Computed values

Q: What does r²SCAN molecular dynamics give for the recoil ejection of N from the surface of GaN(0001), with three F for every four top Ga atoms (kick along the outward normal to the N atom, which has 4 N-Ga bonds to the surface and lies 2.34 Å below the highest atom, 1.05 nm² cell at 0 K, one trajectory after a recoil of 11.44 eV)?
A: The force pulling the N back (at 4.37 fs) is 3.40 eV/Å, the force pulling the N back (at 9.12 fs) is 4.83 eV/Å, the force pulling the N back (at 13.68 fs) is 5.50 eV/Å, the force pulling the N back (at 20.43 fs) is 3.84 eV/Å, the force pulling the N back (at 29.15 fs) is 2.69 eV/Å and the force pulling the N back (at 40.68 fs) is 0.63 eV/Å.

Task: estimate the r²SCAN molecular dynamics result for the recoil ejection of N from the surface of initially clean Cu(110) surface with N at a coverage of 16.7 × 10¹⁴ cm⁻² (6.146 eV primary knock-on atom N, 0.05 Å deeper than the outermost atom, 4 N–Cu bonds to the slab, directed along the normal toward vacuum, 0.72 nm² cell, 0 K, one simulation).
Answer: force pulling the N back (at 6.02 fs) 2.90 eV/Å, force pulling the N back (at 12.94 fs) 3.43 eV/Å, force pulling the N back (at 20.2 fs) 2.98 eV/Å, force pulling the N back (at 32.44 fs) 1.23 eV/Å, force pulling the N back (at 48.85 fs) 0.60 eV/Å and force pulling the N back (at 71.31 fs) 0.30 eV/Å